First-principles data

We ran PET-OMAD-S (machine-learned potential) on HfSc2MgN4 (P2/m, #10) (under uniaxial strain of +1% in the [100] direction) and found that its wavenumber of the lowest-lying optical phonon at the Brillouin zone centre (negative if imaginary) is 130.7 cm⁻¹. When FeTi5 (P4/mmm, #123) is calculated with DFT (r2SCAN), the wavenumber of the lowest-lying optical phonon at the Brillouin zone centre (negative if imaginary) is 98.59 cm⁻¹. We ran DFT (r2SCAN) on ZnCuAgSiSe4 (I-4, #82) (+0.5% (100) biaxial strain) and found that its wavenumber of the lowest-lying optical phonon at the Brillouin zone centre (negative if imaginary) is 47.61 cm⁻¹. We ran DFT-PBEsol on AlGaB2N4 (R3m, #160) (under an applied pressure of 3 GPa) and found that its wavenumber of the lowest-lying optical phonon at the Brillouin zone centre (negative if imaginary) is 118.8 cm⁻¹, its direction-averaged lattice contribution to the thermal conductivity at room temperature is 35.95 W/(m·K), its 300 K lattice thermal conductivity (LTC) transverse to the c axis is 43.27 W/(m·K) and its isotopically pure lattice thermal conductivity κ_pure at room temperature, averaged over x, y and z is 37.41 W/(m·K). We ran DFT (r2SCAN) on Zn4SnSe5 (I-4, #82) and found that its wavenumber of the lowest-lying optical phonon at the Brillouin zone centre (negative if imaginary) is 52.63 cm⁻¹. When CdLaYAl (F-43m) (on the lattice of MgLaYAl) is calculated with PET-MAD-S 1.6 (machine-learned potential), the wavenumber of the lowest-lying optical phonon at the Brillouin zone centre (negative if imaginary) is 88.04 cm⁻¹. When PtCl2Br2 (P2/m, #10) is calculated with r2SCAN+D3(BJ) (remark: doubtful), the wavenumber of the lowest-lying optical phonon at the Brillouin zone centre (negative if imaginary) is 53.30 cm⁻¹. When Ga5P2Sb3 (I-4m2, #119) is calculated with DFT (r2SCAN), the wavenumber of the lowest-lying optical phonon at the Brillouin zone centre (negative if imaginary) is 50.74 cm⁻¹, the direction-averaged lattice contribution to the thermal conductivity at room temperature is 18.54 W/(m·K), the 300 K lattice thermal conductivity (LTC) transverse to the c axis is 21.23 W/(m·K) and the isotopically pure lattice thermal conductivity κ_pure at room temperature, averaged over x, y and z is 18.95 W/(m·K). When Ba3As2P4N8O6 (P-1, #2) (under uniaxial strain of +1.2% in the [001] direction) is calculated with DFT-PBEsol, the wavenumber of the lowest-lying optical phonon at the Brillouin zone centre (negative if imaginary) is 52.07 cm⁻¹, the one-third of the trace of the high-frequency dielectric tensor is 4.035 and the long-wavelength refractive index n∞ averaged over polarisation directions is 2.009. When Ir3Zn (P-6m2) is calculated with DFT-PBEsol, the wavenumber of the lowest-lying optical phonon at the Brillouin zone centre (negative if imaginary) is 72.96 cm⁻¹. When TiSe2I2 (C2/m, #12) is calculated with PET-OMat-S+D3(BJ) (machine-learned potential), the wavenumber of the lowest-lying optical phonon at the Brillouin zone centre (negative if imaginary) is 50.34 cm⁻¹. We ran SevenNet-l3i5 (machine-learned potential) on B2NP (R3m, #160) (remark: doubtful: it relaxed to a cell whose proportions differ from the given one's by over 8%) and found that its wavenumber of the lowest-lying optical phonon at the Brillouin zone centre (negative if imaginary) is 278.4 cm⁻¹. We ran DFT-PBEsol on HgNa2SiS4 (I-42m, #121) (under uniaxial strain of -4.5% in the [110] direction) and found that its wavenumber of the lowest-lying optical phonon at the Brillouin zone centre (negative if imaginary) is 37.35 cm⁻¹. When wurtsalt ZrZnN2 (under an applied pressure of 2.5 GPa) is calculated with DFT-PBEsol, the wavenumber of the lowest-lying optical phonon at the Brillouin zone centre (negative if imaginary) is 102.1 cm⁻¹. We ran PET-OMAD-S (machine-learned potential) on MoSi2-type AlAu2 (+1% (110) biaxial strain) and found that its wavenumber of the lowest-lying optical phonon at the Brillouin zone centre (negative if imaginary) is 77.75 cm⁻¹. When CrF6 (chromium hexafluoride) (R-3, #148) (under an applied pressure of 1 GPa) is calculated with DFT (LDA), the wavenumber of the lowest-lying optical phonon at the Brillouin zone centre (negative if imaginary) is 113.3 cm⁻¹.